First-principles data

TiSi2 (Fddd), free-standing 1.24 nm thick (010) film, with a the shortest axis and c the longest, 18 atomic layers, both faces Si-terminated and cut 0.72 Å above the next Ti layer, with 4.9 O atoms/nm² adsorbed in an ordered layer on the top face, 300 K, current along [100], by projection on atomic spheres; r²SCAN; proportion of the total ballistic conductance G_bal in atomic plane 6 from the top (a plane of silicon): 1.4 %; proportion of the total ballistic conductance G_bal in atomic plane 7 from the top (a plane of silicon): 1.2 %; proportion of the total ballistic conductance G_bal in atomic plane 8 from the top (a plane of titanium): 10.7 %; proportion of the total ballistic conductance G_bal in atomic plane 9 from the top (a plane of silicon): 1.2 %; proportion of the total ballistic conductance G_bal in atomic plane 10 from the top (a plane of silicon): 1.4 %; proportion of the total ballistic conductance G_bal in atomic plane 11 from the top (a plane of titanium): 12.5 %
osmium monosilicide (Pm-3m), freestanding 1.1-nm-thick (111)-oriented thin film, 13 atomic layers, Si-terminated on both sides, T = 300 K, transport along [10-1], projected onto atomic spheres; r²SCAN; proportion of the total ballistic conductance G_bal in atomic plane 7 from the top (a plane of silicon): 3.4 %
AuAl2 (Fm-3m), free-standing 1.73 nm thick (111) film, 15 atomic layers, both faces Al-terminated and cut 0.87 Å above the next Au layer, 300 K, current along [10-1], by projection on atomic spheres; r²SCAN; proportion of the total ballistic conductance G_bal in atomic plane 7 from the top (a plane of aluminum): 3.5 %; proportion of the total ballistic conductance G_bal in atomic plane 8 from the top (a plane of gold): 11.8 %
copper dialuminide (I4/mcm), freestanding 4.8-nm-thick (110)-oriented thin film, 45-layer slab, Al-terminated on both sides, outermost Al–Al interlayer spacing 1.35 Å before relaxation, transport along [001] at 300 K, projected onto atomic spheres; r²SCAN; proportion of the total ballistic conductance G_bal in atomic plane 13 from the top (a plane of aluminum): 2.0 %; proportion of the total ballistic conductance G_bal in atomic plane 14 from the top (a plane of aluminum): 1.0 %; proportion of the total ballistic conductance G_bal in atomic plane 15 from the top (a plane of copper): 5.0 %; proportion of the total ballistic conductance G_bal in atomic plane 16 from the top (a plane of aluminum): 1.0 %; proportion of the total ballistic conductance G_bal in atomic plane 17 from the top (a plane of aluminum): 2.1 %; proportion of the total ballistic conductance G_bal in atomic plane 18 from the top (a plane of aluminum): 1.0 %
TaAs (I41md), free-standing 1.17 nm thick (001) film, 8 atomic layers, unlike faces with the top one Ta-terminated, with 8.4 H atoms/nm² adsorbed in an ordered layer on the top face, 300 K, current along the less conductive in-plane <100> axis, by projection on atomic spheres; r²SCAN; ballistic conductance fraction on the H adatoms: 0.2 %; proportion of the total ballistic conductance G_bal in atomic plane 1 from the top (a plane of tantalum): 31.7 %; proportion of the total ballistic conductance G_bal in atomic plane 2 from the top (a plane of arsenic): 3.5 %; proportion of the total ballistic conductance G_bal in atomic plane 3 from the top (a plane of tantalum): 18.0 %; proportion of the total ballistic conductance G_bal in atomic plane 4 from the top (a plane of arsenic): 2.9 %; proportion of the total ballistic conductance G_bal in atomic plane 5 from the top (a plane of tantalum): 17.8 %